First-principles data

formula & space group & theory & remark & energy of mixing from Ga2Te5 and In2Te5 in the Cmc21 structure [meV/atom] \\
\hline
GaInTe5 & No. 36 & TPSSh & doubtful: it includes the strain energy of another functional's geometry & 1.116 \\